Calculated properties

1. the gas-phase reaction In(OiPr) → InH + Me2CO: transition-state theory on ωB97M-V (remark: not checked against measurements; the saddle lies below the separated products) log10 of the high-pressure-limit rate constant in s⁻¹ at 200 °C -0.6, log10 of the high-pressure-limit rate constant in s⁻¹ at 300 °C 1.8, log10 of the high-pressure-limit rate constant in s⁻¹ at 400 °C 3.5
2. gas-phase reaction Te(OiPr)2 → Te(OH)(OiPr) + propene: transition-state theory on ωB97M(2)//PBE0-D3(BJ) (remark: not checked against measurements) log10 of the high-pressure-limit rate constant in s⁻¹ at 200 °C -12.5, log10 of the high-pressure-limit rate constant in s⁻¹ at 300 °C -7.8, log10 of the high-pressure-limit rate constant in s⁻¹ at 400 °C -4.6
3. gas-phase reaction Mg(OEt)2 → MgH(OEt) + MeCHO: transition-state theory on ωB97M-V//PBE0-D3(BJ) (remark: not checked against measurements; the saddle lies below the separated products) log10 of the high-pressure-limit rate constant in s⁻¹ at 200 °C -1.1, log10 of the high-pressure-limit rate constant in s⁻¹ at 300 °C 1.5, log10 of the high-pressure-limit rate constant in s⁻¹ at 400 °C 3.4
4. the gas-phase reaction GaCl2(NHEt) → GaHCl2 + HN=CHMe: transition-state theory on ωB97M(2)//PBE0-D3(BJ) (remark: not checked against measurements) log10 of the high-pressure-limit rate constant in s⁻¹ at 200 °C -5.8, log10 of the high-pressure-limit rate constant in s⁻¹ at 300 °C -2.5, log10 of the high-pressure-limit rate constant in s⁻¹ at 400 °C -0.2
5. gas-phase reaction Ti(nPr)4 → TiH(nPr)3 + propene: transition-state theory on r²SCAN-D4//ωB97M-V (remark: not checked against measurements; the saddle lies below the separated products) log10 of the high-pressure-limit rate constant in s⁻¹ at 200 °C -0.7, log10 of the high-pressure-limit rate constant in s⁻¹ at 300 °C 1.6, log10 of the high-pressure-limit rate constant in s⁻¹ at 400 °C 3.2
6. gas-phase reaction InCl2(OEt) → InHCl2 + MeCHO: transition-state theory on CCSD(T)//PBE0-D3(BJ) (remark: not checked against measurements) log10 of the high-pressure-limit rate constant in s⁻¹ at 200 °C -0.7, log10 of the high-pressure-limit rate constant in s⁻¹ at 300 °C 1.7, log10 of the high-pressure-limit rate constant in s⁻¹ at 400 °C 3.5
7. gas-phase reaction ZrEt4 → ZrHEt3 + C2H4: transition-state theory on CCSD(T)//ωB97M-V (remark: not checked against measurements; the saddle lies below the separated products) log10 of the high-pressure-limit rate constant in s⁻¹ at 200 °C -0.2, log10 of the high-pressure-limit rate constant in s⁻¹ at 300 °C 1.8, log10 of the high-pressure-limit rate constant in s⁻¹ at 400 °C 3.3
8. gas-phase reaction TaCl4(NHEt) → TaHCl4 + HN=CHMe: transition-state theory on r²SCAN-D4//PBE0-D3(BJ) (remark: not checked against measurements; the saddle lies below the separated products) log10 of the high-pressure-limit rate constant in s⁻¹ at 200 °C -4.2, log10 of the high-pressure-limit rate constant in s⁻¹ at 300 °C -1.2, log10 of the high-pressure-limit rate constant in s⁻¹ at 400 °C 1.0
9. gas-phase reaction P(NEtMe)3 → PH(NEtMe)2 + MeN=CHMe: transition-state theory on ωB97M-V//PBE0-D3(BJ) (remark: not checked against measurements) log10 of the high-pressure-limit rate constant in s⁻¹ at 200 °C -17.3, log10 of the high-pressure-limit rate constant in s⁻¹ at 300 °C -11.9, log10 of the high-pressure-limit rate constant in s⁻¹ at 400 °C -8.1
10. gas-phase reaction Nb(NMe2)5 → NbH(NMe2)4 + MeN=CH2: transition-state theory on ωB97M-V//PBE0-D3(BJ) (remark: not checked against measurements; the saddle lies below the separated products) log10 of the high-pressure-limit rate constant in s⁻¹ at 200 °C -3.1, log10 of the high-pressure-limit rate constant in s⁻¹ at 300 °C -0.2, log10 of the high-pressure-limit rate constant in s⁻¹ at 400 °C 1.8
11. gas-phase reaction BMe2(NEtMe) → BHMe2 + MeN=CHMe: transition-state theory on ωB97M-V//PBE0-D3(BJ) (remark: not checked against measurements) log10 of the high-pressure-limit rate constant in s⁻¹ at 200 °C -12.9, log10 of the high-pressure-limit rate constant in s⁻¹ at 300 °C -8.3, log10 of the high-pressure-limit rate constant in s⁻¹ at 400 °C -5.1
12. gas-phase reaction AsH2(SH) → AsH + H2S: transition-state theory on CCSD(T)//PBE0-D3(BJ) (remark: not checked against measurements; the products need a change of spin) log10 of the high-pressure-limit rate constant in s⁻¹ at 200 °C -8.6, log10 of the high-pressure-limit rate constant in s⁻¹ at 300 °C -4.7, log10 of the high-pressure-limit rate constant in s⁻¹ at 400 °C -2.0
13. gas-phase reaction Nb(NtBu)(OiPr)3 → Nb(NtBu)(OH)(OiPr)2 + propene: transition-state theory on PBE0-D3(BJ) (remark: not checked against measurements) log10 of the high-pressure-limit rate constant in s⁻¹ at 200 °C -14.4, log10 of the high-pressure-limit rate constant in s⁻¹ at 300 °C -9.4, log10 of the high-pressure-limit rate constant in s⁻¹ at 400 °C -5.9
14. gas-phase reaction Ge(nPr)Cl3 → GeHCl3 + propene: transition-state theory on CCSD(T)//PBE0-D3(BJ) (remark: not checked against measurements) log10 of the high-pressure-limit rate constant in s⁻¹ at 200 °C -24.5, log10 of the high-pressure-limit rate constant in s⁻¹ at 300 °C -17.8, log10 of the high-pressure-limit rate constant in s⁻¹ at 400 °C -13.1
15. gas-phase reaction SnMe3(NEtMe) → SnMe3(NHMe) + C2H4: transition-state theory on PBE0-D3(BJ) (remark: not checked against measurements) log10 of the high-pressure-limit rate constant in s⁻¹ at 200 °C -13.4, log10 of the high-pressure-limit rate constant in s⁻¹ at 300 °C -8.7, log10 of the high-pressure-limit rate constant in s⁻¹ at 400 °C -5.4
16. gas-phase reaction Si(nPr)(NMe2)3 → SiH(NMe2)3 + propene: transition-state theory on ωB97M(2)//PBE0-D3(BJ) (remark: not checked against measurements) log10 of the high-pressure-limit rate constant in s⁻¹ at 200 °C -25.4, log10 of the high-pressure-limit rate constant in s⁻¹ at 300 °C -18.7, log10 of the high-pressure-limit rate constant in s⁻¹ at 400 °C -14.0
17. gas-phase reaction Pb(NEt2)4 → Pb(NHEt)(NEt2)3 + C2H4: transition-state theory on PBE0-D3(BJ) (remark: not checked against measurements) log10 of the high-pressure-limit rate constant in s⁻¹ at 200 °C -11.2, log10 of the high-pressure-limit rate constant in s⁻¹ at 300 °C -6.9, log10 of the high-pressure-limit rate constant in s⁻¹ at 400 °C -3.9
18. gas-phase reaction SiF3(NHiPr) → SiF3(NH2) + propene: transition-state theory on r²SCAN-D4//PBE0-D3(BJ) (remark: not checked against measurements) log10 of the high-pressure-limit rate constant in s⁻¹ at 200 °C -16.8, log10 of the high-pressure-limit rate constant in s⁻¹ at 300 °C -11.5, log10 of the high-pressure-limit rate constant in s⁻¹ at 400 °C -7.8
19. the gas-phase reaction Sn(vinyl)Cl3 → SnHCl3 + C2H2: transition-state theory on ωB97M(2)//PBE0-D3(BJ) (remark: not checked against measurements) log10 of the high-pressure-limit rate constant in s⁻¹ at 200 °C -26.6, log10 of the high-pressure-limit rate constant in s⁻¹ at 300 °C -19.5, log10 of the high-pressure-limit rate constant in s⁻¹ at 400 °C -14.6
20. gas-phase reaction Ti(NMe2)3(OEt) → Ti(NMe2)3(OH) + C2H4: transition-state theory on CCSD(T)//PBE0-D3(BJ) (remark: not checked against measurements) log10 of the high-pressure-limit rate constant in s⁻¹ at 200 °C -17.2, log10 of the high-pressure-limit rate constant in s⁻¹ at 300 °C -11.8, log10 of the high-pressure-limit rate constant in s⁻¹ at 400 °C -8.0
21. gas-phase reaction Pb(NMe2)2 → PbH(NMe2) + MeN=CH2: transition-state theory on PBE0-D3(BJ) (remark: not checked against measurements) log10 of the high-pressure-limit rate constant in s⁻¹ at 200 °C -0.6, log10 of the high-pressure-limit rate constant in s⁻¹ at 300 °C 1.8, log10 of the high-pressure-limit rate constant in s⁻¹ at 400 °C 3.6
22. gas-phase reaction SiH4 → SiH2 + H2: transition-state theory on ωB97M-V//PBE0-D3(BJ) (remark: not checked against measurements; the saddle lies below the separated products) log10 of the high-pressure-limit rate constant in s⁻¹ at 200 °C -11.7, log10 of the high-pressure-limit rate constant in s⁻¹ at 300 °C -7.1, log10 of the high-pressure-limit rate constant in s⁻¹ at 400 °C -3.9
23. gas-phase reaction Sb(NEt2)3 → SbH(NEt2)2 + EtN=CHMe: transition-state theory on ωB97M-V//PBE0-D3(BJ) (remark: not checked against measurements) log10 of the high-pressure-limit rate constant in s⁻¹ at 200 °C -15.1, log10 of the high-pressure-limit rate constant in s⁻¹ at 300 °C -10.1, log10 of the high-pressure-limit rate constant in s⁻¹ at 400 °C -6.5
24. gas-phase reaction Ta(nPr)Cl4 → TaHCl4 + propene: transition-state theory on CCSD(T)//PBE0-D3(BJ) (remark: not checked against measurements; the saddle lies below the separated products) log10 of the high-pressure-limit rate constant in s⁻¹ at 200 °C 2.8, log10 of the high-pressure-limit rate constant in s⁻¹ at 300 °C 4.7, log10 of the high-pressure-limit rate constant in s⁻¹ at 400 °C 6.0